Computed values

crystal & symmetry & functional & remark & result \\
\hline
Nb2Sr4O9 & P63/m, hexagonal & r2SCAN meta-GGA & - & number of 4d electrons per niobium atom in filled states 2.6; mean energy of the filled niobium 4d states measured from the valence band edge -3.07 eV; number of 2p electrons per oxygen atom in filled states 5.1; mean energy of the filled oxygen 2p states measured from the valence band edge -1.62 eV \\
Rb3Mg2PuCl9 & P-3m1 & r²SCAN+rVV10 & - & magnitude of the spin contribution to the plutonium magnetic moment in the presence of SOC 5.22 μB; net spin moment with SOC 5.87 μB per formula unit \\
RbBr6Cl & P1 & r²SCAN+rVV10 shifted to the HSE06 gap & - & n(589 nm) at 5° from c 1.59; refractive index at 589 nm for light polarized at 37° to a 2.24; refractive index at 589 nm for light polarized at 54° to a 2.91 \\
Rh4Zr3Ge2Si2 & Immm, orthorhombic & r2SCAN meta-GGA & - & imaginary part of the interband dielectric function at 0.5 eV 46; imaginary part of the interband dielectric function at 0.75 eV 24; imaginary part of the interband dielectric function at 1 eV 18; imaginary part of the interband dielectric function at 1.25 eV 25; imaginary part of the interband dielectric function at 1.5 eV 27; imaginary part of the interband dielectric function at 2 eV 23 \\
Au3Pd2Ca & P6/mmm, hexagonal & r2SCAN meta-GGA & - & average QTAIM charge of Ca 1.51 e; average QTAIM charge of Pd -0.27 e; average QTAIM charge of Au -0.32 e \\
PdIrCo2 & P4/mmm, tetragonal & r2SCAN meta-GGA & metallic, and in good metals electrons carry most of the heat & K/μ 2.12; longitudinal sound velocity 5.18 km s⁻¹; S-wave velocity VS 2.79 km s⁻¹; vm 3.11 km s⁻¹; Debye temperature θD 393 K; minimum lattice thermal conductivity 1.1 W m-1 K-1 \\
A15 Ta3Sb & - & r2SCAN meta-GGA & - & reflectance at a wavelength of 450 nm 56 %; reflectance at a wavelength of 550 nm 51 %; reflectance at a wavelength of 633 nm 55 %; reflectance at a wavelength of 650 nm 56 % \\
Al4Ga3AgBa2 & P-4m2, tetragonal & r2SCAN meta-GGA & - & average QTAIM charge of Ba 1.17 e; average QTAIM charge of Ag -1.15 e; average QTAIM charge of Ga -1.34 e; average QTAIM charge of Al 0.71 e \\
Cu4LaBa2O8 & Cmmm, orthorhombic & r2SCAN meta-GGA & - & ⟨V_Bader⟩(Ba) 22.4 Å3; ⟨V_Bader⟩(La) 17.0 Å3; ⟨V_Bader⟩(Cu) 11.5 Å3; ⟨V_Bader⟩(O) 12.7 Å3 \\
Li2ErTmS4 & P2/m & r2SCAN meta-GGA & 4f levels left out & E_above_hull 0.0 meV atom⁻¹; crystal density 5.02 g/cc \\
InZnPdSc & F-43m, cubic & r2SCAN meta-GGA & - & volume 18 Å3/atom \\
Sn7Pd2Sr3 & Cmmm, orthorhombic & r2SCAN meta-GGA & - & unscreened free-carrier plasma energy ħω_p 4.45 eV; lowest bare plasma energy over all polarisations 2.80 eV; lowest plasmon energy 12.10 eV; plasmonic FOM (−Re ε/Im ε) at 633 nm 0.36; solar absorptance αs (opaque) 37 %; daylight transmittance of a 10 nm film 30 % \\